DD-RSH-CAM gives Ir on Ti's site in tetragonal BaTiO3 (space group P4mm) (remark: the perfect host is probably unstable at 0 K) a d$_{NN}$(Ir–O) at q = +3 of 1.84 Å, a magnitude of the Ir displacement from its lattice site for defect charge +3 of 0.22 Å, a d$_{NN}$(Ir–O) at q = +2 of 1.85 Å, a magnitude of the Ir displacement from its lattice site for defect charge +2 of 0.17 Å, a d$_{NN}$(Ir–O) at q = +1 of 1.87 Å and a magnitude of the Ir displacement from its lattice site for defect charge +1 of 0.16 Å.

DD-RSH-CAM predicts that Ir on Si's site in ZrSiO4 (space group I41/amd) has a d$_{NN}$(Ir–O) at q = -3 of 1.96 Å, a magnitude of the Ir displacement from its lattice site for defect charge -3 of 0.78 Å, a d$_{NN}$(Ir–O) at q = -4 of 1.96 Å, a magnitude of the Ir displacement from its lattice site for defect charge -4 of 0.84 Å, a d$_{NN}$(Ir–O) at q = -5 of 1.96 Å and a magnitude of the Ir displacement from its lattice site for defect charge -5 of 0.91 Å.